Computed values

With r2SCAN+rVV10 with HSE06 band edges, we obtain for Ti₅Si₃ (101̄0) (P6₃/mcm) on a BeSe (110) (F4̄3m) substrate (remark: this method failed a lab check: a barrier's change between two metals on one substrate) an electron Schottky barrier of 1.09 eV and a hole Schottky barrier of 2.25 eV. Calculations on P63/mmc ZrNi3(0001) on Fm-3m ThO2(111) with r2SCAN+rVV10 with HSE06 band edges (remark: this method failed a lab check: a barrier's change between two metals on one substrate) yield an electron Schottky barrier of 2.19 eV and a hole Schottky barrier of 3.84 eV. Calculations on Mo (100)/monolayer α-In₂Se₃ (tetrahedral In down) with r2SCAN+rVV10 with HSE06 band edges (remark: the sheet didn't stay whole; this method failed a lab check: a barrier's change between two contacts, against spectra) yield an electron Schottky barrier of 0.429 eV and a hole Schottky barrier of 1.11 eV. With r2SCAN+rVV10 with HSE06 band edges, we obtain for Au (111) (Fm3̄m) on a Bi₂Al₄O₉ (010) (Pbam) substrate (remark: this method failed a lab check: a barrier's change between two metals on one substrate) an electron Schottky barrier of 1.64 eV and a hole Schottky barrier of 2.22 eV. Calculations on CrB (111) (Cmcm) on an AlN (101̄0) (P6₃mc) substrate with r2SCAN+rVV10 with HSE06 band edges (remark: this method failed a lab check: a barrier's change between two metals on one substrate) yield an electron Schottky barrier of 2.53 eV and a hole Schottky barrier of 3.12 eV. Calculations on the Hf/BeTe (110) interface with r2SCAN with HSE06 band edges (remark: this method failed a lab check: a barrier's change between two contacts on one III–V crystal; this method failed a lab check: a barrier's change between two nitrides or other such compounds on Si or Ge) yield an electron Schottky barrier of 1.43 eV and a hole Schottky barrier of 0.983 eV. Calculations on Pbcn FeAl3Si2(001) on F-43m ZnTe(100) with r2SCAN+rVV10 with HSE06 band edges (remark: this method failed a lab check: a barrier's change between two metals on one substrate) yield an electron Schottky barrier of 0.659 eV and a hole Schottky barrier of 1.37 eV. With r2SCAN+rVV10 with HSE06 band edges, we obtain for CuSe₂ (010) (Pnnm) on an InF₃ (101̄4) (R3̄c) substrate, fit 2 (remark: this method failed a lab check: a barrier's change between two metals on one substrate) an electron Schottky barrier of 1.75 eV and a hole Schottky barrier of 4.69 eV. Calculations on monolayer MoSSe (Se side down) on VN(100) with r2SCAN+rVV10 with HSE06 band edges (remark: this method failed a lab check: a barrier's change between two contacts, against spectra) yield an electron Schottky barrier of 0.436 eV and a hole Schottky barrier of 1.51 eV. With r2SCAN+rVV10 with HSE06 band edges, we obtain for Mo (111) (Im3̄m) on a Sb₂Se₃ (100) (Pnma) substrate (remark: this method failed a lab check: a barrier's change between two metals on one substrate) an electron Schottky barrier of 0.816 eV and a hole Schottky barrier of 0.525 eV. With r2SCAN+rVV10 with HSE06 band edges, we obtain for Ta (110) (Im3̄m) on a BAs (110) (F4̄3m) substrate (remark: this method failed a lab check: a barrier's change between two metals on one substrate) an electron Schottky barrier of 0.979 eV and a hole Schottky barrier of 0.775 eV. Calculations on P42/mnm RuO2(110) on Immm Na2PtO2(010) with r2SCAN+rVV10 with HSE06 band edges (remark: this method failed a lab check: a barrier's change between two metals on one substrate) yield an electron Schottky barrier of 2.56 eV and a hole Schottky barrier of 0.627 eV. Calculations on the Co₂Si/GaP (100) interface with r2SCAN with HSE06 band edges (remark: this method failed a lab check: a barrier's change between two contacts on one III–V crystal; this method failed a lab check: a barrier's change between two nitrides or other such compounds on Si or Ge) yield an electron Schottky barrier of 1.36 eV and a hole Schottky barrier of 0.869 eV. Calculations on NbN (101̄1) (P6̄m2) on a ZnS (110) (F4̄3m) substrate with r2SCAN+rVV10 with HSE06 band edges (remark: this method failed a lab check: a barrier's change between two metals on one substrate) yield an electron Schottky barrier of 0.932 eV and a hole Schottky barrier of 2.47 eV. With r2SCAN+rVV10 with HSE06 band edges, we obtain for TaN (101̄1) (P6̄2m) on a BN (110) (F4̄3m) substrate (remark: this method failed a lab check: a barrier's change between two metals on one substrate) an electron Schottky barrier of 3.25 eV and a hole Schottky barrier of 2.54 eV. Calculations on P63/mmc Ta4AlC3(0001) on P63mc AlN(0001)A with r2SCAN+rVV10 with HSE06 band edges (remark: this method failed a lab check: a barrier's change between two metals on one substrate) yield an electron Schottky barrier of 2.40 eV and a hole Schottky barrier of 3.24 eV. Calculations on Mo (110) (Im3̄m) on a BaF₂ (111) (Fm3̄m) substrate, fit 2 with r2SCAN+rVV10 with HSE06 band edges (remark: this method failed a lab check: a barrier's change between two metals on one substrate) yield an electron Schottky barrier of 2.18 eV and a hole Schottky barrier of 6.66 eV. Calculations on PtIn₂ (111) (Fm3̄m) on a GaS (0001) (P6₃/mmc) substrate with r2SCAN+rVV10 with HSE06 band edges (remark: this method failed a lab check: a barrier's change between two metals on one substrate) yield an electron Schottky barrier of 0.231 eV and a hole Schottky barrier of 2.05 eV. With r2SCAN+rVV10 with HSE06 band edges, we obtain for Fe (100) (Im3̄m) on a GeO₂ (100) (P4₂/mnm) substrate (remark: this method failed a lab check: a barrier's change between two metals on one substrate) an electron Schottky barrier of -0.145 eV and a hole Schottky barrier of 3.89 eV. With r2SCAN+rVV10 with HSE06 band edges, we obtain for TiN (100) (Fm3̄m) on a LiF (100) (Fm3̄m) substrate, fit 2 (remark: this method failed a lab check: a barrier's change between two metals on one substrate) an electron Schottky barrier of 4.65 eV and a hole Schottky barrier of 7.20 eV. Calculations on La₂BiO₂ (101) (I4/mmm) on a CaAl₄O₇ (110) (C2/c) substrate with r2SCAN+rVV10 with HSE06 band edges (remark: this method failed a lab check: a barrier's change between two metals on one substrate) yield an electron Schottky barrier of 1.74 eV and a hole Schottky barrier of 4.13 eV. With r2SCAN+rVV10 with HSE06 band edges, we obtain for VN (100) (Fm3̄m) on a Li₂PdO₂ (011) (Immm) substrate (remark: this method failed a lab check: a barrier's change between two metals on one substrate) an electron Schottky barrier of 0.714 eV and a hole Schottky barrier of 2.53 eV. With r2SCAN+rVV10 with HSE06 band edges, we obtain for Ac (111) (Fm3̄m) on a LiCl (100) (Fm3̄m) substrate, fit 2 (remark: this method failed a lab check: a barrier's change between two metals on one substrate) an electron Schottky barrier of 2.24 eV and a hole Schottky barrier of 5.65 eV. With r2SCAN+rVV10 with HSE06 band edges, we obtain for C (0001) (P6₃/mmc) on a Mg₃Sb₂ (101̄1) (P3̄m1) substrate (remark: this method failed a lab check: a barrier's change between two metals on one substrate) an electron Schottky barrier of 0.751 eV and a hole Schottky barrier of -0.233 eV. With r2SCAN with HSE06 band edges, we obtain for Na on AlSb(001) (remark: this method failed a lab check: a barrier's change between two contacts on one III–V crystal; this method failed a lab check: a barrier's change between two nitrides or other such compounds on Si or Ge) an electron Schottky barrier of 0.874 eV and a hole Schottky barrier of 0.697 eV. With r2SCAN+rVV10 with HSE06 band edges, we obtain for the Sn (100)–InTaO₄ (010) interface an electron Schottky barrier of 1.66 eV. Calculations on IrO₂ (110) (P4₂/mnm) on a ZnF₂ (110) (P4₂/mnm) substrate with r2SCAN+rVV10 with HSE06 band edges (remark: this method failed a lab check: a barrier's change between two metals on one substrate) yield an electron Schottky barrier of 2.17 eV and a hole Schottky barrier of 3.99 eV. With r2SCAN+rVV10 with HSE06 band edges, we obtain for Sc₅Si₃ (0001) (P6₃/mcm) on a La₂O₃ (0001) (P3̄m1) substrate (remark: this method failed a lab check: a barrier's change between two metals on one substrate) an electron Schottky barrier of 1.71 eV and a hole Schottky barrier of 3.56 eV. With r2SCAN+rVV10 with HSE06 band edges, we obtain for NiB (010) (Cmcm) on a MgO (100) (Fm3̄m) substrate, fit 2 (remark: this method failed a lab check: a barrier's change between two metals on one substrate) an electron Schottky barrier of 4.28 eV and a hole Schottky barrier of 2.41 eV. Calculations on Ca (100) (Fm3̄m) on a BaO (100) (Fm3̄m) substrate with r2SCAN+rVV10 with HSE06 band edges (remark: this method failed a lab check: a barrier's change between two metals on one substrate) yield an electron Schottky barrier of 0.0498 eV and a hole Schottky barrier of 3.18 eV. With r2SCAN+rVV10 with HSE06 band edges, we obtain for HfTe₃ (001) (P2₁/m) on a SrTiO₃ (100) (Pm3̄m) substrate (remark: this method failed a lab check: a barrier's change between two metals on one substrate) an electron Schottky barrier of 1.61 eV and a hole Schottky barrier of 1.72 eV. With r2SCAN+rVV10 with HSE06 band edges, we obtain for Mo (110) (Im3̄m) on an Al₂O₃ (0001) (R3̄c) substrate, fit 3 (remark: this method failed a lab check: a barrier's change between two metals on one substrate) an electron Schottky barrier of 4.49 eV and a hole Schottky barrier of 3.70 eV.